{"formula": "6H-perovskite Ba3ZnRu2O9", "case": "(10-10) surface", "xc": "r²SCAN", "adsorption energy E_ads of H at the r2SCAN level [eV]": -0.837, "ΔE_CO* (r2SCAN) [eV]": -0.26, "E_ads(H) − E_ads(CO) (r²SCAN) [eV]": -0.58}
{"formula": "K1 Pd2 Sb1", "sg": "#62", "case": "(101) surface, slab: large", "xc": "r²SCAN", "adsorption energy E_ads of H at the r2SCAN level [eV]": -0.76, "ΔE_CO* (r2SCAN) [eV]": -2.08, "E_ads(H) − E_ads(CO) (r²SCAN) [eV]": 1.32}